Calculated properties

r2SCAN+rVV10 run on Pnma CoB(210) on R-3 BiI3(01-12) finished: d_min (film–substrate) = 2.52 Å, dipole-induced potential shift at the interface = 0.26 eV
r2SCAN+rVV10 run on orthorhombic ZrPtGe(001)/rhombohedral TlErS2(0001) finished: d_min (film–substrate) = 2.67 Å, dipole-induced potential shift at the interface = 1.79 eV
r2SCAN+rVV10 run on cubic LuMg(110)/hexagonal lithium phosphide (0001) finished: d_min (film–substrate) = 2.75 Å, dipole-induced potential shift at the interface = 2.07 eV
r2SCAN+rVV10 run on cubic Nb3Te(100)/orthorhombic Sr3P4(010) finished: d_min (film–substrate) = 2.44 Å, dipole-induced potential shift at the interface = 1.13 eV
r2SCAN+rVV10 run on hexagonal hafnium(0001)/tetragonal BST50(100) [perovskite (110)] finished: d_min (film–substrate) = 2.09 Å, dipole-induced potential shift at the interface = 0.85 eV
r2SCAN+rVV10 run on hexagonal yttrium disilicide (10-11)/orthorhombic gold(III) oxide (010) finished: d_min (film–substrate) = 1.63 Å, dipole-induced potential shift at the interface = -2.59 eV
r2SCAN+rVV10 run on orthorhombic tungsten ditelluride (001)/cubic LuNiSb(110) finished: d_min (film–substrate) = 2.47 Å, dipole-induced potential shift at the interface = 0.79 eV
r2SCAN+rVV10 run on hexagonal lanthanum(0001)/trigonal BaMg2Sb2(0001) finished: d_min (film–substrate) = 3.28 Å, dipole-induced potential shift at the interface = 0.14 eV
r2SCAN+rVV10 run on hexagonal samarium(0001)/cubic indium arsenide (110) finished: d_min (film–substrate) = 2.81 Å, dipole-induced potential shift at the interface = -0.82 eV
r2SCAN+rVV10 run on cubic hafnium nitride (100)/monoclinic zirconium molybdate (001) finished: d_min (film–substrate) = 1.99 Å, dipole-induced potential shift at the interface = -2.98 eV
r2SCAN+rVV10 run on hexagonal Y5Ge3(0001)/hexagonal tungsten diselenide (0001) finished: d_min (film–substrate) = 2.91 Å, dipole-induced potential shift at the interface = -1.73 eV
r2SCAN+rVV10 run on cubic Co2FeSi(111)/orthorhombic AuSn4(001) finished: d_min (film–substrate) = 2.56 Å
r2SCAN+rVV10 run on cubic PdGa(100)/orthorhombic potassium trisulfide (100) finished: d_min (film–substrate) = 2.27 Å, dipole-induced potential shift at the interface = 0.23 eV
r2SCAN+rVV10 run on Fm-3m NbN(100) on C2/m As2Te3(001) finished: d_min (film–substrate) = 2.72 Å, dipole-induced potential shift at the interface = -1.41 eV
r2SCAN+rVV10 run on tetragonal Nb4N5(001)/hexagonal aluminum nitride (10-10) finished: d_min (film–substrate) = 1.90 Å, dipole-induced potential shift at the interface = -0.70 eV
r2SCAN+rVV10 run on cubic potassium(110)/cubic gallium phosphide (110) finished: d_min (film–substrate) = 3.12 Å, dipole-induced potential shift at the interface = -2.64 eV
r2SCAN+rVV10 run on orthorhombic cobalt monoboride (001)/hexagonal beryllium oxide (10-10) finished: d_min (film–substrate) = 1.49 Å, dipole-induced potential shift at the interface = 0.95 eV
r2SCAN+rVV10 run on hexagonal hafnium(10-11)/orthorhombic ruthenium diantimonide (010) finished: d_min (film–substrate) = 2.76 Å, dipole-induced potential shift at the interface = -0.79 eV
r2SCAN+rVV10 run on cubic lanthanum antimonide (100)/monoclinic Ag2ZnSiS4(010) finished: d_min (film–substrate) = 2.63 Å, dipole-induced potential shift at the interface = -0.70 eV
r2SCAN+rVV10 run on monoclinic CuAl(10-1)/rhombohedral RbTmO2(10-14) finished: d_min (film–substrate) = 1.83 Å, dipole-induced potential shift at the interface = 2.92 eV
r2SCAN+rVV10 run on orthorhombic Ru2Si(001)/monoclinic neodymium phosphate (010) finished: d_min (film–substrate) = 2.16 Å, dipole-induced potential shift at the interface = 0.98 eV
r2SCAN+rVV10 run on hexagonal manganese antimonide (10-10)/tetragonal tin dioxide (100) finished: d_min (film–substrate) = 1.87 Å, dipole-induced potential shift at the interface = -1.41 eV
r2SCAN+rVV10 run on orthorhombic copper monotelluride (001)/hafnium oxide (100) (Pca2_1) finished: d_min (film–substrate) = 3.18 Å, dipole-induced potential shift at the interface = -0.30 eV
r2SCAN+rVV10 run on tetragonal hafnium dihydride (101)/cubic ceria(111) finished: d_min (film–substrate) = 2.04 Å, dipole-induced potential shift at the interface = -0.65 eV